r2SCAN on r2SCAN+rVV10 geometries run on clean W(110) surface, surface W atom (bonded to 10 W, and to 2 Si of the adsorbate; 0.1 Å above the adsorbate-free surface's top heavy atom) beside reacted Si2H6 (split into 2 × SiH3 (on W)), adsorption density 0.88 nm⁻² (remark: other products may be lower) finished: ground-state Bader charge of W = 0.17 e, Bader charge on W in the core-hole state, including the charge of the hole = -0.51 e
r²SCAN run on 2H-WS2 (P63/mmc), C on S's site, 2H polytype, at the measured lattice, charge 0 finished: mean QTAIM charge q(W) of 3 atoms 2.0 Å from the centre of the defect = 1.46 e, q_Bader(S) for one atom 2.6 Å from the defect center = -0.64 e, mean QTAIM charge q(S) of 6 atoms 3.2 Å from the centre of the defect = -0.69 e, mean QTAIM charge q(W) of 3 atoms 3.8 Å from the centre of the defect = 1.38 e, mean QTAIM charge q(S) of 5 atoms 4.0 Å from the centre of the defect = -0.70 e